Simulation summary

Compound & Space group & System & Method & Remark & Result \\
\hline
α-quartz GeO2 & P3121 & In migration by the interstitial mechanism, path: the lowest for long-range travel along one line, charge +3 & r2SCAN & a rival form or path lies close; an unconfirmed saddle; not checked against measurements & minimum eigenvalue of ΔPij = Pij(saddle) − ⟨Pij(ground state)⟩, averaged over orientations, P being the elastic dipole tensor (positive for expansion) -4.6 eV; second-largest eigenvalue of the migration dipole tensor P_sad − ⟨Pgs⟩, ground state averaged over its orientations, positive sign for dilation -1.7 eV; max. principal value of the migration dipole tensor, transition state minus orientational average of the ground state (> 0 for expansion) 4.9 eV \\
bare Cu(111) & - & O atom (in C10H14CuO4; bonded to C, and to Cu of the surface; one of 2 alike) of the adsorbed product of the step Cu(acac)2 → Cu(acac)* + acac*, coverage 1.14 per nm² & r²SCAN ΔSCF on r²SCAN+rVV10 geometries & not checked against measurements; the product may have lower forms & O 1s BE shift from O with 2 bonded H neighbors in H2O vapor (WF of the adsorbate-free surface added) -4.14 eV; initial-state O 1s binding energy shift (vs. O bound to 2 H in gaseous H2O, work function of the adsorbate-free surface added) 0.75 eV; final-state (FS) term of the O 1s CLS (ref. O bound to 2 H in H2O gas, adsorbate-free surface WF added) -4.89 eV \\
gaseous RuHF3 & - & name: trifluorohydridoruthenium & G0W0@ωB97X-D3(BJ)//ωB97X-D3(BJ) & not checked against measurements; a ground state's spin is unsure & binding energy of occupied level 7 counted down from the HOMO, degenerate levels counted once 17.3 eV; binding energy of occupied level 8 counted down from the HOMO, degenerate levels counted once 36.5 eV \\
product complex for the gas-phase silylation reaction MoOF4 + SiH2Cl2 → MoO(SiHCl2)F3 + HF & - & spin multiplicity 1 & ωB97M-V//ωB97X-D3(BJ) & not checked against measurements & enthalpy at 298 K with respect to the infinitely separated reactants 62.4 kJ mol⁻¹ \\
low-density a-InGaZnO4 (ρ = 4.75 g/cm³) & - & O atom (bonded to 3 Ga; 3.12 Å from the defect) at an O vacancy (charge +2; the missing O was bonded to 2 Ga and 2 Zn; nearest metals Ga at 1.7 Å, Zn at 2.1 Å, Ga at 2.5 Å, Zn at 2.7 Å and Ga at 3.1 Å) & r2SCAN & not checked against measurements; a learned potential made the glass; includes a lasting rearrangement of the glass; without the cell's charged background, about 0.2 eV higher per unit of positive charge; with the core hole its sign may differ & initial-state oxygen 1s core-electron binding energy minus its mean value in the film without defects 0.66 eV; initial-state O 1s core-level binding energy shift relative to the same atom in the defect-free structure 0.31 eV \\
MgO & Fm-3m, cubic & F_O–H_i center, charge 0, C3v symmetry, local vibrational mode: the 2nd highest of 2 & PBEsol at r²SCAN's lattice & - & harmonic wavenumber ν̃ 1296 cm^-1 \\
reaction Ru(C6H6)(tmm)* → Ru(CH2C(CH)CH2)(C6H6)* + H* on Ru(0001) precovered with 7.5 NH per nm² & - & 1.59 nm² cell, tmm: trimethylenemethane & r²SCAN+rVV10//rev-vdW-DF2 & the same calculation in rev-vdW-DF2 missed its lab check on clean surfaces' barriers; the layer has a lower arrangement that the search missed; any barrier to entering the layer is left out & ETS − E(gas-phase reactant) -0.50 eV \\
amorphous In-Ga-Zn oxide (In:Ga:Zn = 1:2:1) & - & O atom (bonded to 1 In, 2 Ga and 1 Zn; 3.35 Å from the defect) at an O vacancy holding two H (charge +2; as one H on metal and a hydroxyl; the missing O was bonded to 2 In, 1 Ga and 1 Zn; nearest metals Zn at 2.0 Å, In at 2.2 Å, In at 2.3 Å, Ga at 2.5 Å and In at 3.4 Å) & r2SCAN & such values missed their lab check; a learned potential made the glass & nuclear quadrupole coupling constant C_Q of ¹⁷O -2.14 MHz; asymmetry parameter η of the electric field gradient tensor 0.75 \\
amorphous indium gallium oxide (In:Ga = 3:1 in atomic ratio) with interstitial oxygen & - & where, in charge state 0, a peroxide bond joins an O lying 2.04 Å from Ga and 2.14 Å from In to an O lying 2.16, 2.32 and 2.40 Å from three In atoms, EF at the conduction band bottom, referenced to half the energy of O2 & HSE06 (relaxed in HSE06) & a learned potential made the glass; not checked against measurements, and a related check on crystals missed; one site in one model; includes a lasting rearrangement of the glass & E_form, charge state -1 0.96 eV; E_form, charge state -2 -0.11 eV \\
amorphous oxide of In and Zn in the atomic ratio 2:1 & - & O atom (neighbours In at 2.12 Å (which has 5 O), In at 2.15 Å (6 O), In at 2.39 Å (6 O), In at 2.40 Å (6 O)), defect-free, melt-quenched sample 2, broadened by 1 eV, energy scale aligned to the experimental peak of ZnO & r²SCAN with a full core hole & such values missed their lab check; a learned potential made the glass & rising-edge energy at 0.25 Mb in the O K-edge absorption spectrum 531.38 eV; center of gravity of the O K-edge absorption from 528 to 548 eV 537.73 eV; E_peak (O K-edge XAS, peak 1 of 3) 533.2 eV; position of the 2nd of 3 oxygen K-edge absorption peaks 537.2 eV; position of the 3rd of 3 oxygen K-edge X-ray absorption peaks 539.6 eV \\
Cl loss from adsorbed SiH3Cl to give SiH3* and Cl* on the Co/Si termination of CoSi(100) after preadsorption of 3.4 CH2CHCH2/nm² & - & simulation cell of 1.17 nm² in the surface plane & r²SCAN+rVV10//rev-vdW-DF2 & not checked against measurements; the layer rearranges into a higher form than its reference, and a lower one may exist; it may split as it lands; the slab's lower magnetic state isn't used & ΔE of reaction with adsorbates at infinite separation -0.36 eV \\
amorphous SiOₓ with x = 1.5 (modelled as Si44O66) & - & reaction Si-O + HCl → Si-Cl + H-O of one molecule with one Si-O bond, at one 1.63 Å bond picked as typical, with the attacked Si bonded to 4 O, and the leaving O to 2 Si at an angle of 156° to the bond & rev-vdW-DF2 on r²SCAN+rVV10 geometries & the same calculation in r2SCAN+rVV10 missed its lab check on reaction energies; the glass is a bond-switching model & ΔrE relative to the infinitely separated molecule and glass, negative if exoergic 0.85 eV \\
hydroxylated (101) face of α-cristobalite SiO2 with 4.9 OH nm⁻² present as single silanols & - & band of the bend of OH bonded to Si (mixed with the bend of OH bonded to Ru and Si; the higher in wavenumber of 2 such; one mode per cell) at the reacting site after the step O-Ru(C5H5)* + H2O → O-Ru(OH)* + CpH (earlier: RuCp2 binds at O-H and loses Cp as CpH), lateral cell size 1.6 nm² & PBEsol & not checked against measurements; the product may have lower forms & surface-normal component of the infrared intensity per cell 85 km/mol \\
reaction Ir(C2H4)2(Cp)* → Ir(C2H4)(Cp)* + C2H4* on Ir(211) precovered with 7.7 CO per nm² & - & simulation cell of 1.82 nm² in the surface plane & rev-vdW-DF2 & - & breaking Ir-C bond distance at the TS 2.23 Å; ν‡ (magnitude of the imaginary frequency, fixed slab) 159 cm^-1; net Bader charge of the adsorbate at the transition state 0.32 e; zero-point vibrational energy correction to the forward reaction barrier 0.02 eV \\
a Ge vacancy near the interface of HfO2/SiO2 on Si0.75Ge0.25(001) strained to Si & - & 1.7 Å into the Si0.75Ge0.25 from interface 4, the lower (001) face of Si0.75Ge0.25 against SiO2, at a site bonded to 4 Si & HSE06 & one site in one model; the defect moves or rebonds away from this site & total spin magnetic moment (q = 0) 0.00 μ_B; shortest Si-Si distance across the vacancy in charge state 0 2.37 Å \\
gas-phase dissociative ionization e⁻ + ScCp2H → ScCp2⁺ + H + 2 e⁻ & - & - & B2GP-PLYP-D3(BJ)//ωB97X-D3(BJ) & not checked against measurements & thermochemical threshold at 0 K 7.96 eV \\
gaseous TiCp(NMe2)3 & - & name: (cyclopentadienyl)tris(dimethylamido)titanium & G0W0@ωB97X-D3(BJ)//ωB97X-D3(BJ) & not checked against measurements & binding energy of occupied level 19 counted down from the HOMO, degenerate levels counted once 26.6 eV; binding energy of occupied level 20 counted down from the HOMO, degenerate levels counted once 26.7 eV; binding energy of occupied level 21 counted down from the HOMO, degenerate levels counted once 26.9 eV \\
aminated (001) surface of monoclinic HfO2 with 3.8 bridging NH2 and 3.8 bridging OH groups per nm² & - & surface Hf atom (bonded to 5 O and N, and to N of the adsorbate; 1.1 Å below the adsorbate-free surface's top heavy atom) beside intact adsorbed Hf(NMe2)4, adsorbate coverage of 0.95 per nm² & r²SCAN ΔSCF on r²SCAN+rVV10 geometries & its lab check passed, but had no case like this; the surface is metastable, as it has a lower form; its calibration, in a metal, may not carry over; at best metastable, as a reacted form is lower; less sure, as electrons probably drifted into a level that the hole pulls down; less sure for a transition metal in a compound & Hf 4f7/2 core ionization energy (relative to the vacuum level of the surface with no adsorbate, calibrated using one experimental peak) 20.71 eV \\
H_i near HfO2/Ga-terminated GaAs(001) & - & 2.5 Å into the GaAs from interface 2, the lower cation-terminated (001) face of GaAs against HfO2, bonded to 1 As at charge +1, bonded to 1 Ga at charge -1 & HSE06 & one site in one model; its depth differs with its charge; this method missed its lab check & +1/-1 CTL relative to the GaAs VBM 0.96 eV; trap depth below the GaAs conduction band edge, +1/-1 transition 0.29 eV; trap energy ET − EV for the +1/-1 transition, with respect to the a-HfO2 valence band 3.17 eV; depth of the (+1/-1) defect level below the conduction band edge of amorphous HfO2 2.39 eV \\
polar orthorhombic HfO2 (space group 29) with cation-site In at 6.25% and compensating O vacancies on 1.56% of the O sublattice & - & (001) epitaxial film, biaxial strain of +2%, alloy modelled by one Hf30In2O63 SQS, spatially uniform switching by oxygen transit through the metal planes, via Pbcm & r²SCAN+rVV10 & this method missed its lab check; real films switch at far lower fields & intrinsic coercive field from the maximum slope of the switching path, forward 19.3 MV/cm; homogeneous-switching coercive field from the path's steepest slope, backward 17.0 MV/cm \\
Al(CH3)3* on Al/Ni-terminated NiAl(110) bearing 3.0 pre-adsorbed N,N′-dimethylacetamidinate (Me-amd) ligands per nm² & - & 1.64 nm² cell, Me-amd: N,N'-dimethylacetamidinate & r²SCAN+rVV10//rev-vdW-DF2 & the same calculation in rev-vdW-DF2 missed its lab check on clean surfaces & chemisorption or physisorption energy (negative if bound) -0.51 eV \\
first transition state for cleavage of the Si-N bond in the silicon nitride cluster model Si(NH2)F2-NHSiH3 by aqueous H2PO4⁻ & - & 3 further explicit waters, etchant at 1 mol/L, associative path; at this point: Si-O forms and H transfer & ωB97M-V/SMD//B3LYP-D4 & - & Si-N Wiberg bond order (bond to the leaving group) 0.83; net atomic charge of the silicon centre from intrinsic atomic orbitals 1.92 e; IAO charge on the leaving N -1.19 e; Si-O Wiberg bond order (forming bond) 0.20 \\
ZnO (P63mc) with As on 1.39% of the Zn sites (5.9×10²⁰ cm⁻³) & - & periodic array of neutral dopants, at the undoped r2SCAN lattice, site symmetry m, no spin-orbit coupling & r2SCAN & not checked against measurements; another form is close in energy, and other methods may prefer it & host-core-aligned shift of the valence band maximum (VBM) with doping 0.004 eV; remaining spectral weight at the top of the valence band 91 %; atom-projected weight of As at the valence band edge EV 0.1 %; CBM shift upon doping, with host-core alignment 0.154 eV; retained spectral weight at the conduction band minimum (CBM) 84 %; arsenic character of the conduction band edge 4.3 % \\
Rh(CH2CHCH) on the Al-precovered (11.9 atoms nm⁻²), Al/Rh-terminated RhAl(110) surface & - & simulation cell of 1.01 nm² in the surface plane & optB88-vdW//rev-vdW-DF2 & the same calculation in rev-vdW-DF2 missed its lab check on clean surfaces; it binds differently on the clean surface & E_ads − E_ads(clean surface), positive if weaker -2.51 eV \\
reaction NiCp(NO)* → Ni(cyclo[CCHCHCHCH])(NO)* + H* on Ni-terminated δ-Ni2Si(100) (axes b < a < c) precovered with 15.3 Si per nm² & - & simulation cell of 1.05 nm² in the surface plane & harmonic transition-state theory on r²SCAN+rVV10//rev-vdW-DF2 & the same calculation in rev-vdW-DF2 missed its lab check on clean surfaces' barriers; a lower path, on which other bonds change too, may exist & log10(kf/s⁻¹) at 200 °C -10.6; log10(kf/s⁻¹) at 300 °C -6.5; log10(kf/s⁻¹) at 400 °C -3.7; log10 of the probability of reaction per surface impingement from the gas at 300 °C -0.3 \\
single Cs atom on free-standing graphene with a divacancy, 4 rim atoms replaced by N and O in turn & - & adsorption geometry, 70-atom sheet under periodic boundary conditions & r²SCAN+rVV10 & - & E_vac − EF on the atom's side 2.77 eV \\
amorphous oxide of Ga and Zn in the atomic ratio 1:5 & - & O atom (bonded to 1 Ga and 3 Zn; 3.76 Å from the defect) at interstitial H (charge -1; as a hydroxyl; nearest metals Zn at 2.4 Å, Zn at 2.4 Å, Zn at 2.5 Å, Ga at 2.6 Å and Zn at 2.8 Å) & LAK on r²SCAN geometries & such values missed their lab check; a learned potential made the glass; metals trap two of the electrons, and in HSE06 such forms are almost never as stable as charge +1; the sign means little, as η is near 1 & nuclear quadrupole coupling constant C_Q of ¹⁷O -2.87 MHz \\
the gas-phase protolysis Ru(C2H5)Cp(CO)2 + HBr → Ru(C2H5)Br(CO)2 + CpH & - & - & PBE0-D3(BJ)//ωB97X-D3(BJ) & the same calculation in ωB97M-V missed its lab check on activation energies & 298 K activation enthalpy for the singlet channel measured from the separated-reactant asymptote 106.7 kJ mol⁻¹ \\
(Sc + Mo)-doped rutile TiO2 (16-f.u. cell, Ti sites substituted with 2 Sc and 1 Mo) & - & lowest-energy configuration found, zero stress, Fmm2, ideal rutile axes a ≤ b & LDA & not checked against measurements; the rutile cell can't hold a distortion that may lower it; functionals give different space groups & lattice parameter along the a axis 4.580 Å; unit-cell dimension b 4.580 Å; lattice parameter c 2.950 Å; V_cell/Z 30.95 Å³ \\
PtAl2 & Fm-3m, cubic & vacancy-mediated iron diffusion, replacing aluminum, with an aluminum-site vacancy as its partner & RPBE on r²SCAN geometries & not checked against measurements & solute–vacancy binding enthalpy at 0 K (positive when the pair is bound) -0.02 eV \\
Co & Fm-3m, cubic & fully relaxed (111)[1-10] shear deformation & PBEsol & - & relative change in shear-plane spacing at 17.5% shear strain 0.5 % \\
NH2 adsorbed on GaAs(100)-(2×2), ending in As dimers with one H each & - & coverage 0.78 per nm², intact & r²SCAN+rVV10 & a self-trapped state could be lower; the gap nearly closes, so it's sensitive to the cell and method; at best metastable, as a reacted form is lower in r2SCAN+rVV10 & shortest N(adsorbate)-Ga(surface) bond length 2.12 Å; largest adsorption-induced change in N-H bond length -0.006 Å \\